Relaxed structures from a DFT study of interstitial O near the interface of amorphous Al2O3 on amorphous InGaZnO4

They can include metastable forms and reference structures, such as a clean host or a free molecule. Learned potentials proposed many of the starting structures, and made any amorphous part.

A periodic cell (Al52Ga20In20O159Zn20, charge -1, net moment 1 μB), relaxed in r2SCAN:
271
Lattice="11 0 0 0 11 0 0 0 25.6374" pbc="T T T"
O 7.577 9.487 0.224
O 0.225 9.916 0.223
O 7.549 5.172 0.28
Ga 8.459 3.571 0.415
O 5.573 7.225 0.363
In 2.633 3.907 0.535
Zn 6.897 0.255 0.644
Zn 3.552 0.536 0.604
Ga 5.766 5.336 0.965
In 3.58 7.535 1.032
O 5.815 3.254 1.132
O 1.422 7.782 1.094
In 9.4 9.04 1.064
O 3.895 5.402 1.287
In 0.166 6.132 1.266
O 9.553 4.876 1.472
O 3.351 9.823 1.562
O 3.16 2.14 1.667
O 9.094 2.351 1.674
Zn 10.966 2.93 1.689
O 0.481 0.928 1.773
Zn 1.467 9.761 1.806
O 1.177 4.351 2.196
O 5.838 0.282 2.356
Ga 5.757 2.125 2.523
O 9.615 7.491 2.534
O 8.81 10.514 2.516
O 6.441 5.655 2.86
Zn 8.505 5.726 2.944
O 4.34 7.715 3.04
Ga 10.366 0.291 3.076
Ga 2.853 1.991 3.449
Zn 8.852 2.829 3.54
O 0.407 9.694 3.482
In 4.293 9.878 3.451
O 1.045 6.664 3.587
O 7.118 2.103 3.808
O 4.597 2.702 3.884
Zn 5.042 4.71 3.919
Ga 10.732 7.95 3.946
Ga 1.435 4.835 3.977
In 7.385 10.919 4.132
O 2.927 0.329 4.181
Zn 2.888 7.115 4.183
O 9.368 4.469 4.343
In 6.072 7.329 4.303
O 1.695 2.975 4.447
O 10.123 1.439 4.5
O 6.025 9.394 4.477
O 3.26 5.207 4.556
Zn 1.599 10.146 5.02
O 7.954 6.899 5.062
O 2.95 8.785 5.105
Ga 5.743 2.427 5.467
O 6.183 4.241 5.526
O 8.764 10.054 5.514
Zn 0.102 2.997 5.664
O 10.679 8.087 5.745
O 0.899 4.925 5.88
O 6.633 0.91 5.95
In 8.268 4.994 5.994
O 5.093 6.835 6.136
In 2.823 4.015 6.364
In 9.787 0.54 6.493
O 4.172 2.308 6.58
In 8.699 8.231 6.62
Zn 0.307 6.523 6.748
O 0.846 10.732 6.722
In 3.874 8.28 6.917
O 9.736 2.619 7.046
Zn 2.743 0.928 7.075
O 1.502 2.525 7.188
O 4.149 10.387 7.288
Zn 5.648 5.393 7.378
O 9.438 6.287 7.422
O 1.75 7.679 7.616
In 6.368 10.814 7.659
O 7.426 4.428 7.824
O 7.062 8.812 7.823
Ga 0.827 9.294 7.904
O 4.003 4.495 8.022
O 8.447 0.409 8.155
In 8.09 2.545 8.519
Ga 4.418 2.704 8.549
O 10.124 9.031 8.61
O 6.081 1.868 8.655
In 0.259 3.028 8.81
Zn 8.556 5.499 9.049
O 4.192 8.322 9.034
O 3.329 1.16 9.109
Ga 3.878 10.22 9.193
O 5.922 6.108 9.275
O 1.96 9.759 9.353
O 10.96 1.095 9.548
Zn 2.268 7.595 9.58
O 9.45 3.789 9.655
In 6.298 8.141 9.66
O 5.69 10.386 9.805
O 1.708 3.882 10.015
In 9.359 10.919 10
Zn 1.661 0.509 10.135
Ga 9.995 7.887 10.127
O 8.327 7.056 10.233
O 4.545 3.411 10.38
Ga 4.703 5.275 10.354
O 0.498 6.911 10.369
Zn 6.112 1.255 10.559
O 8.067 1.494 10.597
O 3.211 6.404 10.767
Ga 2.894 2.993 11.202
O 9.777 9.357 11.294
In 1.219 5.317 11.593
O 2.195 1.385 11.72
In 9.205 2.831 11.731
O 3.384 9.357 11.839
O 5.901 8.483 11.945
O 5.447 5.925 12.024
Zn 7.537 6.272 11.974
Ga 4.229 7.508 11.979
O 5.215 1.224 12.236
O 10.976 3.662 12.245
O 8.133 4.524 12.382
Zn 4.998 10.328 12.382
O 2.857 4.234 12.533
O 10.138 1.062 12.777
Ga 0.961 1.251 13.073
Ga 9.812 8.936 13.098
O 8.309 7.755 13.202
Ga 2.302 9.12 13.346
O 0.561 8.272 13.411
Zn 4.351 4.909 13.452
O 3.28 7.344 13.516
O 0.591 5.608 13.628
Ga 5.925 2.04 13.688
O 7.783 2.175 13.754
Ga 6.696 8.438 13.757
O 5.881 3.845 14.007
Al 0.079 3.985 14.03
Al 7.763 4.053 14.043
O 6.252 10.194 14.043
O 1.546 10.745 13.953
O 1.033 2.532 14.342
Al 0.662 6.974 14.641
O 9.512 9.934 14.589
In 9.31 1.069 14.792
O 9.462 3.785 14.817
O 7.481 5.58 15.01
O 3.138 9.228 15.113
O 5.754 7.607 15.209
Al 3.661 7.506 15.343
O 5.315 1.454 15.378
O 4.147 5.701 15.365
O 10.214 7.228 15.592
O 1.989 6.776 15.732
Al 1.977 10.425 15.71
Al 6.18 10.928 15.653
Al 5.852 5.681 15.824
O 3.09 3.423 15.866
Al 8.646 6.491 16.042
Al 9.853 8.968 16.049
Al 1.434 2.534 16.097
O 0.685 4.277 16.123
Al 2.471 5.073 16.13
O 7.824 0.292 16.202
O 2.266 1.01 16.327
O 8.203 8.252 16.345
Al 4.6 2.751 16.446
O 0.481 9.642 16.406
O 10.561 1.875 16.468
Al 9.848 3.582 16.65
O 5.766 4.091 16.776
O 5.525 9.748 16.762
Al 6.521 8.231 16.914
O 8.092 2.774 17.185
O 8.932 5.13 17.156
O 6.678 6.393 17.345
O 3.988 7.658 17.324
Al 7.317 4.283 17.6
O 2.722 10.144 17.669
Al 7.876 1.131 17.762
O 2.555 5.243 17.904
Al 4.209 9.322 17.86
O 4.284 1.93 17.96
O 1.546 2.598 18.079
Al 1.008 9.56 18.134
Al 2.626 1.049 18.176
O 10.3 3.507 18.489
Al 2.828 6.884 18.454
O 6.466 0.527 18.633
Al 10.868 1.79 18.604
Al 1.157 4.324 18.632
O 1.418 7.916 18.613
O 10.217 9.074 18.595
O 9.313 0.791 18.722
O 6.76 8.514 18.682
O 0.863 0.23 18.808
O 0.096 5.739 18.858
Al 7.207 6.821 19.113
Al 9.454 5.023 19.235
O 7.521 4.665 19.307
O 8.936 6.814 19.324
Al 10.697 7.414 19.276
Al 5.094 1.45 19.5
O 4.555 9.424 19.595
Al 9.454 10.289 19.64
Al 6.337 9.929 19.811
O 3.336 0.825 19.912
O 3.525 6.721 20.086
O 6.001 6.33 20.306
O 0.385 1.941 20.433
O 5.98 2.796 20.422
O 1.836 4.287 20.363
O 7.974 10.154 20.481
Al 0.902 0.234 20.711
Al 6.221 4.579 20.718
O 1.901 9.745 20.739
O 5.64 0.356 20.921
O 9.802 4.699 20.967
O 0.067 7.45 21.011
Al 3.641 10.306 20.954
Al 2.946 5.444 21.14
Al 4.943 7.552 21.111
O 10.368 10.42 21.097
O 6.236 8.776 21.447
Al 1.232 3.026 21.459
Al 6.646 1.671 21.744
O 4.373 4.512 21.69
Al 1.593 8.203 21.74
Al 0.065 5.784 21.85
O 3.55 8.549 21.926
Al 7.614 9.638 22.128
O 8.253 2.41 22.223
O 7.193 4.887 22.235
O 1.839 6.346 22.188
O 2.629 2.418 22.391
Al 8.868 4.246 22.432
O 0.96 0.46 22.524
O 0.485 4.026 22.681
O 3.818 10.973 22.745
Al 4.099 3.237 22.875
O 5.018 6.818 22.907
Al 10.571 10.257 22.879
O 7.131 0.17 23.017
O 9.055 9.07 23.005
O 5.533 2.186 23.084
O 9.759 5.935 23.102
Al 2.421 0.875 23.296
O 0.734 8.874 23.26
Al 6.38 5.853 23.494
Al 5.378 0.08 23.624
Al 4.108 8.213 23.558
Al 8.637 1.69 23.818
Al 9.217 7.444 23.775
O 7.463 7.207 24.049
O 9.966 0.545 24.183
O 9.341 3.528 24.211
O 5.391 9.313 24.159
Al 0.117 3.949 24.376
O 3.84 3.162 24.631
O 5.881 4.592 24.622
O 2.826 8.107 24.711
O 2.094 0.524 24.955
Al 5.648 2.718 24.997
Al 1.014 8.416 24.987
Al 6.541 8.328 25.089
O 5.231 0.838 25.248
O 7.481 2.043 25.152
O 1.071 5.145 25.237
O 10.23 7.629 25.239
O 0.538 2.58 25.404
Al 0.4 0.759 25.514

A periodic cell (Al52Ga20In20O159Zn20), relaxed in r2SCAN:
271
Lattice="11 0 0 0 11 0 0 0 25.6374" pbc="T T T"
O 7.551 9.475 0.242
O 0.223 9.909 0.197
Ga 8.499 3.629 0.404
O 5.574 7.194 0.413
In 2.598 3.952 0.499
Zn 3.521 0.557 0.64
Zn 6.875 0.239 0.666
In 3.54 7.571 1.042
O 5.747 3.306 1.132
O 1.379 7.763 1.089
In 9.396 9.066 1.06
Ga 5.684 5.396 1.188
In 0.039 6.137 1.229
O 9.208 5.142 1.332
O 3.821 5.438 1.302
O 3.08 2.197 1.644
O 3.335 9.823 1.561
O 0.474 0.889 1.749
O 9.189 2.475 1.669
Zn 0.09 2.843 1.704
Zn 1.445 9.747 1.799
O 1.042 4.425 2.192
O 5.804 0.327 2.341
Ga 5.793 2.17 2.532
O 8.803 10.565 2.485
O 9.644 7.55 2.556
O 6.414 5.637 2.92
O 4.351 7.722 3.04
Ga 10.369 0.291 3.091
Zn 8.516 5.828 3.061
Ga 2.865 2.032 3.447
Zn 8.886 2.869 3.538
O 0.423 9.723 3.497
In 4.293 9.896 3.45
O 1.066 6.706 3.632
O 7.163 2.115 3.778
O 4.61 2.716 3.882
Zn 5.026 4.725 4.049
Ga 1.39 4.871 3.981
Ga 10.763 7.988 3.97
O 2.931 0.359 4.143
In 7.401 10.948 4.131
Zn 2.9 7.133 4.202
O 9.397 4.507 4.343
In 6.063 7.366 4.34
O 1.665 3.004 4.402
O 6.041 9.422 4.447
O 10.126 1.453 4.496
O 3.232 5.217 4.574
O 7.962 6.879 5.022
Zn 1.63 10.189 5.028
O 2.979 8.821 5.101
Ga 5.71 2.421 5.503
O 8.775 10.068 5.5
O 6.202 4.219 5.56
Zn 0.102 2.996 5.665
O 10.677 8.11 5.768
O 6.611 0.909 5.932
O 0.876 4.932 5.89
In 8.297 4.974 6.022
O 5.08 6.83 6.14
In 2.792 4.041 6.39
In 9.786 0.554 6.505
O 4.136 2.321 6.579
In 8.701 8.244 6.622
O 0.849 10.748 6.721
Zn 0.303 6.536 6.761
In 3.867 8.29 6.931
O 9.701 2.644 7.024
Zn 2.72 0.937 7.105
O 1.476 2.535 7.181
O 4.143 10.398 7.293
Zn 5.653 5.405 7.409
O 9.427 6.296 7.418
O 1.754 7.687 7.61
In 6.358 10.82 7.657
O 7.423 4.446 7.843
O 7.042 8.806 7.796
Ga 0.819 9.299 7.896
O 4 4.505 8.022
O 8.434 0.414 8.152
In 8.079 2.554 8.528
O 6.069 1.876 8.638
Ga 4.406 2.716 8.558
O 10.115 9.033 8.597
In 0.249 3.042 8.819
O 4.189 8.329 9.04
O 3.318 1.17 9.112
Zn 8.556 5.511 9.065
Ga 3.873 10.226 9.202
O 5.913 6.119 9.289
O 1.952 9.764 9.346
O 10.951 1.089 9.503
Zn 2.26 7.606 9.586
O 9.446 3.798 9.655
In 6.298 8.153 9.662
O 5.693 10.395 9.794
O 1.709 3.889 10.008
In 9.348 10.934 10.007
Zn 1.642 0.509 10.132
Ga 9.992 7.899 10.124
O 8.32 7.074 10.23
O 4.541 3.417 10.382
Ga 4.697 5.283 10.371
O 0.49 6.914 10.358
Zn 6.101 1.262 10.554
O 8.055 1.512 10.588
O 3.203 6.411 10.77
Ga 2.887 2.995 11.202
O 9.775 9.368 11.289
In 1.215 5.324 11.592
O 2.178 1.389 11.71
In 9.191 2.84 11.738
O 3.377 9.364 11.829
O 5.894 8.492 11.94
O 5.439 5.934 12.034
Zn 7.53 6.284 11.977
Ga 4.223 7.516 11.978
O 5.203 1.23 12.23
O 10.971 3.665 12.237
O 8.124 4.535 12.38
Zn 4.984 10.335 12.391
O 2.85 4.236 12.53
O 10.123 1.062 12.759
Ga 0.946 1.254 13.062
Ga 9.806 8.943 13.095
O 8.303 7.764 13.2
Ga 2.292 9.121 13.336
O 0.552 8.273 13.404
Zn 4.342 4.909 13.452
O 3.266 7.353 13.511
O 0.589 5.607 13.627
Ga 5.915 2.044 13.683
O 7.775 2.179 13.742
Ga 6.688 8.445 13.753
O 1.534 10.747 13.938
O 5.874 3.847 14.004
Al 0.071 3.986 14.023
Al 7.752 4.058 14.039
O 6.237 10.199 14.042
O 1.017 2.527 14.339
Al 0.655 6.977 14.637
O 9.507 9.941 14.587
In 9.297 1.071 14.783
O 9.453 3.785 14.811
O 7.474 5.582 15.011
O 3.128 9.234 15.109
O 5.745 7.613 15.205
Al 3.649 7.512 15.337
O 5.305 1.459 15.373
O 4.135 5.705 15.357
O 10.209 7.233 15.591
O 1.979 6.779 15.734
Al 1.963 10.431 15.689
Al 6.164 10.931 15.651
Al 5.84 5.691 15.816
O 3.079 3.422 15.857
Al 8.641 6.496 16.035
Al 9.847 8.973 16.047
Al 1.427 2.531 16.09
O 0.676 4.273 16.123
Al 2.462 5.072 16.12
O 7.809 0.294 16.197
O 2.26 1.006 16.323
O 8.197 8.256 16.34
Al 4.591 2.756 16.438
O 0.478 9.646 16.397
O 10.552 1.871 16.468
Al 9.844 3.582 16.641
O 5.753 4.098 16.768
O 5.514 9.751 16.767
Al 6.517 8.238 16.906
O 8.082 2.776 17.18
O 8.929 5.133 17.153
O 6.669 6.402 17.338
O 3.977 7.658 17.321
Al 7.308 4.287 17.578
O 2.723 10.148 17.689
Al 7.866 1.133 17.754
O 2.546 5.235 17.897
Al 4.203 9.315 17.865
O 4.278 1.934 17.956
O 1.54 2.59 18.077
Al 1.001 9.563 18.121
Al 2.623 1.045 18.168
Al 2.803 6.881 18.431
O 10.295 3.506 18.482
O 6.458 0.521 18.634
Al 10.858 1.786 18.588
Al 1.149 4.316 18.623
O 1.402 7.92 18.605
O 10.203 9.075 18.578
O 9.299 0.792 18.72
O 6.759 8.522 18.68
O 0.85 0.226 18.806
O 0.095 5.738 18.86
Al 7.2 6.824 19.097
Al 9.447 5.025 19.21
O 7.499 4.674 19.286
O 8.928 6.813 19.313
Al 10.686 7.416 19.261
Al 5.09 1.451 19.491
O 4.555 9.382 19.619
Al 9.443 10.286 19.629
Al 6.34 9.938 19.804
O 3.341 0.818 19.91
O 3.498 6.728 20.07
O 5.982 6.349 20.291
O 0.378 1.934 20.431
O 5.97 2.796 20.417
O 1.834 4.273 20.36
O 7.968 10.157 20.487
Al 0.885 0.227 20.7
Al 6.205 4.586 20.669
O 1.894 9.745 20.742
O 5.641 0.358 20.925
O 9.79 4.694 20.944
Al 3.629 10.303 20.948
O 0.05 7.453 21
Al 4.91 7.596 21.043
Al 2.935 5.445 21.122
O 10.357 10.409 21.088
Al 1.223 3.018 21.455
O 6.225 8.776 21.472
Al 6.628 1.681 21.742
O 4.369 4.514 21.666
Al 1.576 8.196 21.727
Al 0.045 5.783 21.824
O 3.532 8.539 21.927
Al 7.604 9.646 22.129
O 8.236 2.406 22.243
O 7.201 4.899 22.171
O 1.821 6.335 22.176
O 2.611 2.419 22.431
Al 8.868 4.229 22.404
O 0.945 0.45 22.523
O 0.444 4.011 22.664
O 3.819 10.965 22.739
Al 4.093 3.241 22.848
O 4.999 6.799 22.91
Al 10.559 10.248 22.867
O 7.119 0.171 23.049
O 9.045 9.08 23.003
O 5.533 2.211 23.093
O 9.736 5.938 23.08
Al 2.41 0.847 23.284
O 0.718 8.859 23.253
Al 6.43 5.925 23.374
Al 5.362 0.044 23.638
Al 4.089 8.191 23.55
Al 8.59 1.657 23.834
Al 9.225 7.457 23.755
O 7.466 7.22 24.051
O 9.947 0.541 24.182
O 9.316 3.539 24.226
O 5.365 9.286 24.19
Al 0.099 3.927 24.356
O 3.942 3.359 24.611
O 6.187 4.572 24.6
O 2.812 8.091 24.711
O 2.103 0.524 24.949
Al 5.644 2.674 25.014
Al 0.999 8.4 24.981
Al 6.522 8.306 25.117
O 5.191 0.844 25.244
O 7.468 2.036 25.203
O 1.009 5.145 25.23
O 10.207 7.634 25.232
O 0.556 2.567 25.375
Al 0.395 0.742 25.483
O 7.205 5.012 25.61

A periodic cell (Al52Ga20In20O159Zn20), relaxed in r2SCAN:
271
Lattice="11 0 0 0 11 0 0 0 25.6374" pbc="T T T"
O 7.556 9.44 0.22
O 0.266 9.889 0.291
Ga 8.267 3.755 0.403
In 2.574 3.912 0.514
Zn 6.907 0.197 0.682
Zn 3.53 0.507 0.682
O 5.71 7.21 0.736
Ga 5.694 5.311 1.089
In 3.576 7.499 1.093
O 1.397 7.685 1.141
In 9.38 9.059 1.081
O 5.873 3.211 1.203
O 8.965 5.328 1.166
In 10.952 6.115 1.159
O 3.838 5.37 1.302
O 3.33 9.786 1.611
O 3.088 2.165 1.662
O 9.079 2.647 1.663
Zn 10.983 2.865 1.7
O 0.405 0.941 1.792
Zn 1.457 9.594 1.882
O 0.941 4.46 2.182
O 5.813 0.255 2.371
O 8.79 10.566 2.499
Ga 5.793 2.087 2.59
O 9.654 7.532 2.561
O 6.387 5.533 2.889
Zn 8.456 5.814 3.014
Ga 10.361 0.267 3.13
O 4.278 7.676 3.114
Ga 2.837 1.996 3.458
O 0.406 9.703 3.537
In 4.271 9.855 3.503
Zn 8.842 2.851 3.561
O 1.056 6.695 3.737
O 7.147 2.061 3.852
O 4.589 2.659 3.908
Zn 4.989 4.665 3.991
Ga 1.338 4.852 3.985
Ga 10.738 7.957 4.001
O 2.912 0.338 4.189
In 7.372 10.892 4.156
O 9.367 4.522 4.301
Zn 2.874 7.094 4.312
In 6.027 7.295 4.296
O 1.606 2.982 4.357
O 10.094 1.437 4.525
O 6.023 9.357 4.48
O 3.204 5.157 4.582
O 7.929 6.866 5.009
Zn 1.605 10.171 5.071
O 2.956 8.813 5.16
Ga 5.717 2.399 5.517
O 8.762 10.044 5.512
O 6.175 4.209 5.551
Zn 0.117 2.936 5.677
O 10.648 8.101 5.802
O 0.853 4.89 5.922
O 6.581 0.867 5.965
In 8.28 4.965 5.995
O 5.05 6.803 6.132
In 2.791 4.038 6.409
In 9.764 0.526 6.526
O 4.142 2.323 6.604
In 8.658 8.216 6.61
Zn 0.282 6.513 6.764
O 0.818 10.731 6.755
In 3.886 8.279 6.958
Zn 2.745 0.915 7.109
O 9.716 2.621 7.051
O 1.494 2.507 7.188
O 4.141 10.381 7.333
Zn 5.649 5.373 7.373
O 9.393 6.285 7.413
O 1.735 7.663 7.633
In 6.348 10.807 7.694
O 7.421 4.415 7.821
O 7.024 8.793 7.806
Ga 0.801 9.274 7.918
O 3.997 4.504 8.058
O 8.427 0.399 8.181
In 8.081 2.543 8.538
Ga 4.404 2.701 8.569
O 6.068 1.869 8.661
O 10.108 9.041 8.657
In 0.238 3.049 8.803
O 3.325 1.157 9.122
Zn 8.519 5.513 9.053
O 4.193 8.306 9.066
Ga 3.865 10.2 9.245
O 5.939 6.104 9.261
O 1.945 9.753 9.361
O 10.931 1.12 9.549
Zn 2.244 7.583 9.591
O 9.437 3.812 9.664
In 6.309 8.136 9.668
O 5.691 10.376 9.832
O 1.678 3.918 10.007
In 9.35 10.932 10.042
Zn 1.639 0.523 10.095
O 8.312 7.069 10.25
Ga 9.979 7.908 10.175
Ga 4.688 5.278 10.309
O 4.529 3.414 10.395
O 0.48 6.927 10.404
Zn 6.1 1.264 10.563
O 8.051 1.52 10.6
O 3.201 6.39 10.761
Ga 2.864 3.026 11.189
O 9.741 9.369 11.346
In 1.186 5.331 11.617
O 2.175 1.412 11.675
In 9.2 2.856 11.723
O 3.413 9.346 11.789
O 5.44 5.914 12
Zn 7.532 6.284 11.982
Ga 4.239 7.494 11.957
O 5.921 8.464 11.963
O 5.204 1.211 12.235
O 10.982 3.651 12.277
O 8.139 4.543 12.394
Zn 5.027 10.311 12.371
O 2.811 4.233 12.555
O 10.105 1.045 12.737
Ga 0.925 1.283 12.998
Ga 9.808 8.966 13.161
O 8.333 7.743 13.255
Ga 2.304 9.112 13.278
Zn 4.352 4.892 13.405
O 0.559 8.293 13.422
O 3.261 7.352 13.485
Ga 5.927 2.036 13.668
O 7.78 2.178 13.741
O 0.537 5.636 13.651
Ga 6.715 8.439 13.767
O 1.571 10.767 13.834
O 5.876 3.845 14.001
Al 7.759 4.049 14.041
O 6.277 10.193 14.048
Al 0.081 3.991 14.068
O 0.975 2.479 14.346
Al 0.65 7.01 14.662
O 9.517 9.95 14.667
In 9.317 1.078 14.772
O 9.444 3.761 14.83
O 7.493 5.575 15.022
O 3.153 9.254 15.065
O 5.739 7.596 15.197
O 4.129 5.702 15.325
Al 3.66 7.522 15.299
O 5.32 1.448 15.354
Al 1.989 10.484 15.556
O 1.994 6.79 15.74
O 10.248 7.284 15.68
Al 6.197 10.933 15.651
O 3.089 3.41 15.82
Al 5.835 5.684 15.779
O 0.68 4.271 16.043
Al 8.668 6.525 16.009
Al 1.436 2.522 16.078
Al 2.465 5.057 16.069
O 7.829 0.343 16.208
Al 9.856 9.025 16.194
O 2.299 1.007 16.296
O 8.172 8.252 16.332
O 0.556 9.705 16.312
Al 4.618 2.766 16.386
O 10.563 1.875 16.507
Al 9.843 3.579 16.643
O 5.768 4.101 16.73
O 5.542 9.746 16.764
Al 6.504 8.206 16.898
O 8.097 2.829 17.233
O 8.968 5.166 17.152
O 6.645 6.371 17.343
O 3.967 7.678 17.281
Al 7.302 4.357 17.559
O 2.804 10.213 17.741
Al 7.892 1.17 17.765
O 2.502 5.218 17.847
O 4.357 1.97 17.923
Al 4.233 9.314 17.861
O 1.572 2.593 18.047
Al 1.071 9.65 18.004
Al 2.699 1.093 18.137
Al 2.716 6.894 18.29
O 10.127 9.158 18.339
O 10.358 3.558 18.475
O 1.364 8.002 18.495
O 6.494 0.493 18.623
Al 10.892 1.796 18.587
Al 1.158 4.304 18.658
O 6.688 8.482 18.688
O 0.864 0.209 18.813
O 9.312 0.84 18.75
O 0.156 5.809 18.928
Al 9.475 5.094 19.129
Al 7.182 6.793 19.116
Al 10.669 7.524 19.119
O 8.938 6.886 19.213
O 7.53 4.771 19.272
Al 5.191 1.522 19.461
Al 9.47 10.306 19.603
O 4.541 9.334 19.658
Al 6.368 9.946 19.788
O 3.379 0.952 19.877
O 3.412 6.728 19.922
O 0.427 1.927 20.395
O 6.242 2.728 20.398
O 1.798 4.229 20.388
O 5.967 6.347 20.363
O 7.994 10.102 20.477
Al 0.945 0.228 20.695
Al 6.391 4.577 20.739
Al 4.822 7.72 20.761
O 5.578 0.344 20.873
O 9.745 4.829 20.878
O 10.97 7.762 20.857
O 2.087 9.82 20.857
Al 3.779 10.544 20.925
Al 2.68 5.596 21.041
O 10.418 10.402 21.049
O 4.64 4.075 21.29
Al 1.178 2.988 21.521
O 6.178 8.75 21.47
Al 10.795 6.126 21.596
Al 1.597 8.286 21.758
Al 6.667 1.641 21.856
O 3.552 8.136 22.024
O 1.52 6.398 22.053
Al 7.574 9.597 22.127
O 3.845 4.993 22.23
O 8.339 2.318 22.325
O 7.311 4.822 22.315
Al 9.082 4.138 22.415
O 0.954 0.497 22.513
O 2.594 2.481 22.56
O 0.048 3.665 22.669
O 3.843 10.952 22.748
Al 10.568 10.288 22.863
O 6.972 0.08 22.986
Al 4.103 3.319 22.95
O 9.78 6.03 23.034
O 9.049 9.102 22.998
O 5.604 2.349 23.141
Al 2.421 0.845 23.312
O 0.733 8.905 23.283
Al 4.152 7.924 23.648
Al 6.683 5.735 23.721
O 5.19 6.561 23.728
Al 5.334 10.858 23.736
Al 9.291 7.507 23.802
Al 8.739 1.758 23.969
O 10.008 0.532 24.242
O 7.64 7.149 24.262
O 5.339 9.159 24.262
O 9.275 3.567 24.373
Al 0.077 3.851 24.393
O 4.061 3.401 24.725
O 2.817 8.029 24.764
O 2.124 0.475 24.968
Al 1.043 8.402 25.026
Al 5.715 2.612 25.052
O 6.695 4.602 25.13
O 7.484 1.903 25.225
O 0.997 5.102 25.185
Al 6.517 8.181 25.183
O 5.178 0.79 25.253
O 10.29 7.655 25.251
O 0.61 2.535 25.418
Al 0.439 0.708 25.56
